First-principles data

When rupture of the silicon–oxygen bond of the low-k organosilicate model compound Si(CH3)(OH)2-OSiH3 by the OH⁻ anion in an aqueous medium (1 further explicit water, etchant at 1 mol/L, associative path) is calculated with ωB97M-V/SMD//B3LYP-D4 (remark: this method missed its lab check; with so few waters the barrier may be far off), the ΔG‡(25 °C, largest rise from reactants or any earlier minimum) is 52.9 kJ/mol, the log10 of the per-bond transition state theory rate in s⁻¹ at 25 °C in 1 M etchant is 3.5 and the log k2 (Eyring, per bond, k2 in M⁻¹ s⁻¹, 25 °C, infinite dilution) is 7.8.
When the reaction Co* + 2 Cl* + 2 CH3CN(g) → CoCl2(CH3CN)2(g) at the added Co atom (originally bonded to 4 Cl) on CoCl2(10-14) with an extra CoCl2 formula unit (1.49 nm² cell) is calculated with HSE06-D3(BJ)//r2SCAN+rVV10 (remark: not checked against measurements), the overall ΔE per removed atom is -0.33 eV.
When a Ga atom (bonded to 4 O at 1.81 to 1.88 Å) (the 3rd highest in coupling of 3 such) in amorphous In-Ga-Zn-O (In:Ga:Zn = 1:2:1) (defect-free, quenched sample 6) is calculated with LAK on r2SCAN geometries (remark: such values missed their lab check; a learned potential made the glass; the sign means little, as η is near 1), the C_Q (e²qQ/h) of ⁷¹Ga is -16.9 MHz.
We ran rev-vdW-DF2 on the reaction Ru(acac)2(CO)2* → Ru(acac)(CO)2* + acac* on Al-terminated RuAl(100) precovered with 1.9 acac per nm² (1.61 nm² cell, acac: acetylacetonate) (remark: the barrier may be far too high, as the path may not begin at the reactant's lowest pose) and found that its transition-state Ru–O bond length for the bond being broken is 2.38 Å, its imaginary frequency of the transition state (magnitude, rigid slab) is 73 1/cm, its net QTAIM charge on the adsorbate in the transition state is -2.57 e and its ZPVE correction to the forward barrier height is -0.01 eV.
When a defect pair of a Ca-for-Hf substitution and a W-for-Hf substitution in baddeleyite-type HfO2 (charge -2, spin 1, about C1 symmetry, nucleus: W with 7 O at 1.97 to 2.21 Å, part of the defect and with the most spin) is calculated with DFT-HSE06, the spin density integrated over the atom's Voronoi cell is 1.493 electrons, the net s-electron spin within the atom's projector augmented-wave sphere is 0.070 electrons, the PAW-sphere p spin population of the atom is 0.005 electrons, the integrated d spin density inside the atomic PAW sphere is 1.418 electrons and the atomic f spin population ρf (PAW sphere) is 0.001 electrons.
When an In atom (neighbours O at 2.06, 2.08, 2.29 and 2.35 Å; H at 1.75 Å; nearest metal Zn at 3.14 Å; 1.75 Å from the defect) at an O vacancy holding one H (charge -1; as H on metal; the missing O was bonded to 4 In; nearest metals In at 2.1 Å, In at 2.1 Å, In at 2.5 Å, In at 2.6 Å and In at 2.8 Å) in amorphous In-Ga-Zn-O (In:Ga:Zn = 3:1:1) is calculated with r2SCAN ΔSCF (remark: not checked against measurements; a learned potential made the glass; it may ionize in a larger cell; metals trap two of the electrons, and in HSE06 such forms are almost never as stable as charge +1; without the cell's charged background, about 0.2 eV higher per unit of positive charge), the In 3d binding energy relative to the average for indium in the defect-free film is 0.01 eV.
When gaseous CaI (name: calcium monoiodide) is calculated with binary-encounter-Bethe (BEB) theory on G0W0 levels//ωB97X-D3(BJ) (remark: not checked against measurements), the electron impact energy at maximum σ_ion is 40 eV.
We ran HSE06 on r2SCAN geometries on an O atom (bonded to 2 In and 1 Ga; 3.33 Å from the defect) at an O vacancy (charge 0; the missing O was bonded to 2 In and 1 Ga; nearest metals In at 1.7 Å, Ga at 1.8 Å, In at 2.6 Å, Zn at 3.7 Å and Ga at 3.8 Å) in amorphous In-Ga-Zn-O (In:Ga:Zn = 10:1:1) (remark: such values missed their lab check; a learned potential made the glass) and found that its NQCC C_Q for ¹⁷O is 5.04 MHz.
When MoO2(acac)2 adsorbed on Mo(321) precovered with 5.4 Al per nm² (1.67 nm² cell, acac: acetylacetonate) is calculated with rev-vdW-DF2 (remark: this method missed its lab check on clean surfaces; an adsorbed state may be short-lived; the clean surface was searched harder than the layer), the coverage-induced change in adsorption energy from the clean surface (positive if weaker) is 1.08 eV.
When nitrogen vacancy near the Al2O3/Al0.25Ga0.75N(0001) interface (0.9 Å into the Al0.25Ga0.75N from interface 2, the N face, (000-1), of Al0.25Ga0.75N against Al2O3, at a site bonded to 1 Al + 3 Ga, Fermi level at the VBM of Al0.25Ga0.75N, against N2 molecules) is calculated with HISS (remark: one site in one model; the defect moves or rebonds away from this site; includes a wider rearrangement of the stack; not converged with the cell's size; not checked against measurements), the formation energy (q = +3) is -3.70 eV.
When an O atom (bonded to 2 In and 1 Zn; 3.02 Å from the defect) at an O vacancy holding two H (charge +2; as one H on metal and a hydroxyl; the missing O was bonded to 2 In, 1 Ga and 1 Zn; nearest metals In at 2.2 Å, Zn at 2.2 Å, In at 2.3 Å, Ga at 2.3 Å and In at 3.4 Å) in amorphous In-Ga-Zn-O (In:Ga:Zn = 5:1:3) is calculated with HSE06 on r2SCAN geometries (remark: such values missed their lab check; a learned potential made the glass), the NQCC C_Q for ¹⁷O is 5.23 MHz.
We ran ωB97X-D3(BJ) on the gas-phase protolysis Rh(acac)(cod) + (CH3)2NNH2 → Rh(CH3N(CH3)NH)(cod) + Hacac (Hacac: acetylacetone (enol), acac: acetylacetonate, cod: 1,5-cyclooctadiene) and found that its activation entropy at 298 K and 1 bar relative to the separated reactants on the singlet surface is -195.5 J/(mol K) and its change in zero-point energy on going from the free reactants to the singlet transition state is 0.3 kJ/mol.
When the recoil ejection of C from the surface of bare diamond(100), with symmetric dimers (2×1) (kick along the outward normal to the C atom, which has 3 C-C bonds to the surface and is outermost, 1.01 nm² cell at 0 K) is calculated with r2SCAN molecular dynamics (remark: this method missed its lab check on differences between elements' cohesive energies; from the kinematics of one elastic head-on hit from behind, so not a sputtering threshold), the minimum He ion energy needed to transfer the threshold recoil energy is 16.9 eV, the minimum Ne ion energy needed to transfer the threshold recoil energy is 13.5 eV, the minimum Ar ion energy needed to transfer the threshold recoil energy is 17.8 eV, the minimum Kr ion energy needed to transfer the threshold recoil energy is 28.9 eV, the minimum Xe ion energy needed to transfer the threshold recoil energy is 41.2 eV and the threshold incident electron energy Eth for knock-on ejection is 65.2 keV.
When a defect pair of a La-for-Hf substitution and a H interstitial defect in zircon-type HfSiO4 (charge +2, spin 1, about C1 symmetry, nucleus: Si with 4 O at 1.60 to 1.65 Å, 1.65 Å from the atom with the most spin) is calculated with DFT-HSE06 (remark: the defect's images may have set the spin's place), the spin density integrated over the atom's Voronoi cell is -0.008 electrons, the net s-electron spin within the atom's projector augmented-wave sphere is -0.003 electrons, the PAW-sphere p spin population of the atom is -0.007 electrons and the integrated d spin density inside the atomic PAW sphere is 0.001 electrons.
When wurtzite ZnS doped with 25% Ca on the cation sites (stress-free, one quasi-random Zn36Ca12S48 cell, single domain) is calculated with r2SCAN+rVV10 (remark: not checked against measurements; uncertain, as one strain is very soft), the piezoelectric coefficient d33 is 17.1 pm/V, the piezoelectric coefficient d31 is -9.2 pm/V and the piezoelectric coefficient d15 is -13.2 pm/V.
When V_O+F near the 4H-SiC(11-20)/SiO2 interface (0.6 Å into the amorphous SiO2 from interface 1) is calculated with DFT-r2SCAN (remark: one site in one model; a metastable level in HSE06; the same calculation in HSE06 missed its lab check), the defect level (+1/0) above EV of 4H-SiC is 2.41 eV and the defect level (0/-1) above EV of 4H-SiC is 1.44 eV.
We ran rev-vdW-DF2//r2SCAN+rVV10 on the removal of one surface atom as W(g) on W(110), with half a layer of O in threefold hollows (2×1), after adsorbing 3.5 F per nm² (1.13 nm² cell) (remark: not checked against measurements; an upper bound) and found that its removal energy at the easiest site found, with any ligands taken from the surface is 9.85 eV.
We ran DFT-PBEsol on RP-structured Ca4Zr3O10 ((001) film at +2% biaxial strain, space group Pc, the ideal Ruddlesden-Popper cell's axes a ≤ b, single domain at 0 K and fixed strain) (remark: not checked against measurements; the Ruddlesden-Popper cell can't hold tilts that may lower it; the cell is polar, so this may be a frozen ferroelectric's response; r2SCAN+rVV10 missed a lab check of how strain shifts anatase's soft mode) and found that its through-thickness polarization induced by a 1 MV/cm field (polarity with the stronger response) is 1.98 μC/cm² and its capacitive energy density at 1 MV/cm (E ⊥ film plane, softer bias direction) is 0.99 J/cm³.
We ran DD-PBE0 on HSE06 geometries on a defect pair of a N-for-O substitution and a N-for-O substitution in θ-Al2O3 (charge -1, spin 1/2, on the O site with 3 Al at a mean 1.79 Å and the O site with 3 Al at a mean 1.79 Å, about C2h symmetry, nucleus: O with 3 Al at 1.74 to 1.87 Å, 2.94 Å from the atom with the most spin, mean of 4 alike) (remark: this charge is never the stable one) and found that its a_iso(¹⁷O) is 0.88 MHz, its ¹⁷O anisotropic HFCC A_aniso (A∥ = A_iso + 2A_aniso) is -0.13 MHz, its ¹⁷O nuclear quadrupole coupling e²Qq/h is 3.92 MHz and its spin density integrated over the atom's Voronoi cell is -0.001 electrons.
We ran LAK on r2SCAN geometries on hafnium-doped α-Ga2O3, R-3c, with Hf substituting for 1.56% of the Ga atoms (6.5×10²⁰ /cm³) (periodic array of neutral dopants, at the undoped r2SCAN lattice, no spin-orbit coupling) (remark: not checked against measurements) and found that its root-mean-square matrix element for electron scattering by dopants, multiplied by the cell volume, at wavevector transfer 0.59 Å⁻¹ and 1.04 eV from the band edge is 21 eV Å³.
We ran PBEsol on r2SCAN geometries on Ni on Ti's site in TiSi2 (Cmcm) (remark: not checked against measurements) and found that its dissolution energy of Ni with elemental bulk Ni and Ti as reference states is 2.48 eV.
We ran optB88-vdW//rev-vdW-DF2 on the reaction Ru(tmm)(CO)3* → Ru(tmm)(CO)2* + CO* on Ru(10-15) precovered with 8.9 CO per nm² (1.69 nm² cell, tmm: trimethylenemethane) (remark: the same calculation in rev-vdW-DF2 missed its lab check on clean surfaces' barriers) and found that its energy of the activated complex relative to the reactant in the gas phase is -2.39 eV.
When Hf diffusion by exchange with a vacancy in intermetallic Al3Sc (Pm-3m) (starting from Hf on Al's site and a vacancy of Al, whose lowest pair has Hf moved to Sc's site) is calculated with DFT-r2SCAN, the Bader charge of Hf in the lowest-energy configuration is 0.68 e, the μ(Hf) in the lowest-energy state is 0 Bohr magnetons, the relaxation volume in the lowest-energy state is 9.0 Å3, the nearest hafnium-aluminum separation in the lowest-energy state is 2.80 Å and the nearest hafnium-scandium separation in the lowest-energy state is 2.97 Å.
We ran DFT-HSE06 on a defect pair of a P-for-Si substitution and a Sn-for-Si substitution in α-quartz SiO2 (in its lowest form at each charge) (remark: the supercell may bias an open shell's anisotropy; not checked against measurements) and found that its lowest principal elastic dipole moment at charge 0 (positive sign: defect expands the lattice) is -1.6 eV, its median of the three elastic dipole tensor eigenvalues for the defect with charge 0 (positive when the crystal tends to expand) is 3.0 eV and its largest principal value of the elastic dipole tensor in charge state 0 (positive for lattice expansion) is 8.9 eV.
We ran r2SCAN+rVV10 on the short-circuited TiN(111)/wz-Al0.67Sc0.33N(0001)/TiN(111) heterostructure with each electrode terminated by its Ti plane (8 cation planes thick, ordered alloy with zigzag chains of the rarer cation, rock-salt TiN strained to fit the film, single domain, with Al in place of the metal of the electrode's first plane at its top interface, polarized toward the top interface, planes counted from the interface that the polarization points away from) (remark: not checked against measurements; the electrode is strained by up to 5.6%) and found that its mean Bader charge per cation in cation plane 7 is 2.23 e and its mean Bader charge per cation in cation plane 8 is 2.05 e.
We ran DFT-r2SCAN on an O atom (neighbours Zn at 1.94 Å (which has 4 O), Zn at 1.95 Å (3 O), Zn at 2.02 Å (4 O), Zn at 2.11 Å (4 O); 3.54 Å from the defect) at an O vacancy holding one H (charge -1; as H on metal; the missing O was bonded to 1 In and 3 Zn; nearest metals Zn at 1.9 Å, Zn at 2.0 Å, Zn at 2.1 Å, In at 2.6 Å and Zn at 3.1 Å) in amorphous In-Zn oxide (In:Zn = 1:5) (remark: such values missed their lab check; a learned potential made the glass; metals trap two of the electrons, and in HSE06 such forms are almost never as stable as charge +1) and found that its NQCC C_Q for ¹⁷O is -2.08 MHz and its quadrupolar asymmetry is 0.77.
When a defect pair of a Ca-for-Ga substitution and a Zr-for-Ga substitution in monoclinic Ga2O3 (in its lowest form at each charge) is calculated with DD-r2SCAN (remark: the supercell may bias an open shell's anisotropy; not checked against measurements), the lowest eigenvalue of the elastic dipole tensor in charge state +1, with the Fermi level at the VBM (positive for lattice expansion) is 23.4 eV, the elastic dipole P_mid (intermediate eigenvalue, positive for outward expansion of the crystal), charge +1, EF = VBM is 27.8 eV and the elastic dipole tensor, max. principal value (q = +1, EF at VBM, > 0 for expansion) is 31.2 eV.
We ran PBEsol on HSE06 geometries on Al on In's site next to Zn on In's site in bixbyite In2O3 (Ia-3) (charge 0, spin 1/2, on the In site with 6 O at a mean 2.18 Å and the In site with 6 O at a mean 2.19 Å, about C1 symmetry, nucleus: In with 6 O at 2.12 to 2.24 Å, 2.24 Å from the atom with the most spin) (remark: a lower, rearranged state exists; the isotropic part lacks core polarization) and found that its Fermi contact hyperfine parameter a of ¹¹⁵In is -92.9 MHz and its ¹¹⁵In anisotropic HF coupling A_aniso (A∥ = A_iso + 2A_aniso) is -2.12 MHz.
When an O atom (bonded to 3 In at 2.07 to 2.17 Å) in amorphous In-Zn mixed oxide with a molar In-to-Zn ratio of 2:1 (defect-free, quenched sample 6) is calculated with LAK on r2SCAN geometries (remark: such values missed their lab check; a learned potential made the glass), the NQCC C_Q for ¹⁷O is 5.33 MHz.
When the etch step (*Ge)2(*GeBr)GeBr + H2O(g) → (*Ge)2GeBr(OH) + *GeHBr (H2O breaking the Ge-Ge dimer bond) on Ge(100)-(2×1), with one Br on each dimer atom (1.28 nm² cell) is calculated with HSE06-D3(BJ)//r2SCAN+rVV10 (remark: its k-points omit Γ, so the gap may be too wide), the calculated initial thin-slab band gap including surface states is 1.64 eV, the E_HOMO − E_vac of the slab before reaction is -6.29 eV, the E_LUMO − E_vac of the slab before reaction is -4.66 eV, the calculated thin-slab band gap including surface states at the transition state is 1.64 eV and the calculated bandgap of the thin slab with surface states in the adsorbed-product configuration is 1.67 eV.
When a Co interstitial defect in ordered Ga0.5Al0.5Sb (P-4m2) (an ordered alloy) is calculated with DFT-HSE06 (remark: this charge state isn't settled), the nearest-neighbour Co–Al distance, charge state +1 is 2.62 Å.
When the NH3-assisted aqueous-phase reaction Ge(GeH3)2(OH)-GeH3 + H2O (Ge–Ge cleavage, Ge cluster model) (3 further explicit waters, etchant at 1 mol/L, associative path) is calculated with r2SCAN-D4/SMD//B3LYP-D4 (remark: this method missed its lab check; in ωB97M-V/SMD it lies below a neighboring minimum, so is no barrier from that side), the activation free energy ΔG‡ from the isolated reactants to TS1 at 25 °C (H transfer with formation of the Ge-O bond) is 44.4 kJ/mol.